the gas-phase dissociative electron attachment e⁻ + MoCl(PMe3) → Mo(PMe3)⁻ (as loosely held pieces) + Cl was studied in PBE0-D3(BJ)//ωB97X-D3(BJ) (remark: not checked against measurements), where its 0 K thermochemical limit for the reaction equals 4.90 eV. Within r2SCAN ΔSCF, a Zn atom (neighbours O at 1.91 and 1.93 Å; H at 1.64 Å; nearest metal Zn at 2.57 Å; 1.64 Å from the defect) at an O vacancy with one H 2.9 Å away (charge -1; as H on metal; the missing O was bonded to 4 Zn; the metals nearest to the vacant site are Zn at 1.1 Å, Zn at 1.6 Å, Zn at 2.2 Å, Zn at 3.2 Å and Zn at 3.3 Å) in amorphous oxide with a metal composition of In:Ga:Zn = 1:1:4 (remark: not checked against measurements; a learned potential made the glass; metals trap two of the electrons, and in HSE06 such forms are almost never as stable as charge +1; includes a lasting rearrangement of the glass; without the cell's charged background, about 0.2 eV higher per unit of positive charge) is found to have a Zn 2p core-level binding energy shift relative to the Zn average in the defect-free film of 0.28 eV. A Cl atom (in Cl5H5HfN3Si2; bonded to Si; Cl-Si 2.35 Å) of the adsorbed product of the step Hf-N-H* + Si2Cl6 → Hf-N-Si(SiCl3)Cl2* + HCl (earlier: HfCl4 binds at N-H and loses Cl as HCl, then NH3 replaces the grafted group's Cl with NH2, releasing HCl (three times); SiCl3 = trichlorosilyl) on β-Si3N4(0001) (6.0 NH2/nm², 6.0 NH/nm²) (surface concentration Γ = 0.67 nm⁻²) was studied in PBEsol ΔSCF on r2SCAN+rVV10 geometries (remark: not checked against measurements; the product may have lower forms), where its Cl 2p3/2 binding energy shift relative to Cl bonded to Si in gas-phase Si2Cl6 equals -5.08 eV. In on Hf's site next to interstitial Li in monoclinic HfO2 (P21/c) (charge -1, spin 1/2, about C1 symmetry, nucleus: Hf with 7 O at 2.04 to 2.24 Å, 3.31 Å from the atom with the most spin) was studied in HSE06 hybrid DFT (remark: this charge is never the stable one), where its ∫(ρ↑ − ρ↓) dV over the atom's Voronoi cell equals 0.032 electrons, its atomic s spin population ρs (PAW sphere) equals 0.001 electrons and its d-projected spin magnetization within the atom's PAW sphere equals 0.031 electrons. B substituting for Si at the coincidence interface of tetragonal MoSi2(110) with bcc Ta(110) (solute replaces Si, solute–interface distance 0.3 Å, concentration 1 atom per 1.06 nm², surface meshes matched 3:7, azimuthal rotation 24.7°, epitaxial strains in Ta of 1.4% and -3.1%) was studied in r2SCAN meta-GGA (remark: not checked against measurements; an idealized interface, with no sites tried inside the Ta; the solute relaxes over 1 Å off that site), where its energy change on moving the solute from a substitutional site in bulk MoSi2 to the segregation site equals -0.23 eV. Within LAK with a full core hole on r2SCAN geometries, an O atom (neighbours Ga at 1.84 Å (which has 4 O), Ga at 1.95 Å (5 O), Ga at 2.06 Å (5 O); 3.13 Å from the defect) at an O vacancy (charge 0; the missing O was bonded to 1 In, 1 Ga and 1 Zn; nearest metals Ga at 1.5 Å, In at 1.6 Å, Zn at 2.2 Å, Ga at 3.3 Å and Ga at 3.6 Å) in amorphous In-Ga-Zn oxide (In:Ga:Zn = 1:4:1) (1 eV broadening, energy scale calibrated to ZnO's measured peak) (remark: such values missed their lab check; a learned potential made the glass) is found to have a leading-edge position of the O K-edge XAS at σ_abs = 0.25 Mb of 532.35 eV, an intensity-weighted mean energy of the O K-edge absorption (528–548 eV) of 538.61 eV, an energy of the 1st of 4 peaks in the oxygen K-edge X-ray absorption spectrum of 534.5 eV, an absorption peak position E_peak at the O K edge (peak 2 of 4) of 539.0 eV, an O K-edge photoabsorption peak location (no. 3 of 4) of 541.0 eV and a photon energy of the 4th of 4 absorption maxima at the oxygen K edge of 543.9 eV. An ordered monolayer of the phosphonic acid C8H19O3P (R-PO(OH)2 → RPO3H* + ½ H2, R = octyl) on bare Ru(10-10) substrate (packing density 3.49 molecules/nm², 2 per supercell) was studied in rev-vdW-DF2 (remark: this kind of calculation missed its lab check; such tilts were far too large), where its mean θ_tilt (tail axis to surface normal) equals 54 deg. A phosphorus–beryllium defect pair (P_N–Be_i) in gallium nitride (charge +2, Cs symmetry, local vibrational mode: the 4th highest of 6, in a phonon gap) was studied in r2SCAN meta-GGA (remark: its lab check passed, but had no case like this), where its harmonic vibrational frequency equals 472 1/cm.